Computed values

PET-OMAD-S (machine-learned potential) run on Sr2MgTe3 in P-3m1 finished: formation energy from the elements = -1.41 eV per atom
DFT (PBEsol) run on tetragonal Ag2AlGaSe4 in I-4 finished: mean atomic volume = 24.2 Å³/atom
DFT-LDA run on rhombohedral Zr5Al2C3 in R-3m finished: mean atomic volume = 15.8 Å³/atom
r2SCAN meta-GGA run on Pb3CdS2Se2 in R3m finished: mean atomic volume = 26.3 Å³/atom